Calculated properties

Task: estimate the r²SCAN result for Y2Ni4Ge3Sb (P-4m2).
Answer: dNN(Ni–Ge) 2.33 Å, dNN(Ni–Sb) 2.46 Å and dNN(Y–Ni) 3.07 Å

Q: What does r2SCAN+U give for BaFeP2O7 (P21/c)?
A: The dNN(P–O) is 1.51 Å, the dNN(Fe–O) is 2.00 Å and the dNN(Ba–O) is 2.65 Å.

Task: estimate the r2SCAN+U result for Ba2FeTeO6 (I4/mmm).
Answer: dNN(Te–O) 1.93 Å, dNN(Fe–O) 2.04 Å and dNN(Ba–O) 2.88 Å

Q: What does r2SCAN+U+rVV10 give for CuSn(NH3)2(OH)6 (P-1)?
A: The dNN(H–O) is 0.98 Å, the dNN(N–H) is 1.02 Å, the dNN(N–Cu) is 1.99 Å and the dNN(Sn–O) is 2.05 Å.

Task: estimate the r²SCAN result for Na5SnP3 (P21/c).
Answer: dNN(Sn–P) 2.51 Å and dNN(Na–P) 2.86 Å

Task: estimate the r²SCAN result for K2BiIO6 (Fm-3m).
Answer: dNN(I–O) 1.89 Å, dNN(Bi–O) 2.30 Å and dNN(K–O) 2.97 Å

Task: estimate the r²SCAN result for HfZr2 (P6/mmm).
Answer: Zr–Zr nearest-neighbor distance 2.89 Å and Hf–Hf nearest-neighbor distance 3.13 Å

Q: What does r2SCAN+U give for V3W(PO4)6 (P1)?
A: The dNN(P–O) is 1.50 Å, the dNN(V–O) is 1.84 Å and the dNN(W–O) is 1.88 Å.

Task: estimate the r²SCAN result for SrSc4Si5O17 (P21/m).
Answer: dNN(Si–O) 1.61 Å, dNN(Sc–O) 2.06 Å and dNN(Sr–O) 2.53 Å

Q: What does r²SCAN give for YNiSn3 (I4mm)?
A: The dNN(Ni–Sn) is 2.45 Å and the dNN(Y–Ni) is 3.20 Å.

Task: estimate the r²SCAN result for Ag4Sb3S8 (R-3m).
Answer: dNN(Ag–S) 2.41 Å, dNN(Sb–S) 2.68 Å and Ag–Ag nearest-neighbor distance 2.74 Å

Q: What does r2SCAN+rVV10 give for C5H2F2N2O3 (P21/c)?
A: The dNN(C–H) is 1.08 Å, the dNN(O–N) is 1.22 Å, the dNN(C–F) is 1.32 Å and the C–C nearest-neighbor distance is 1.37 Å.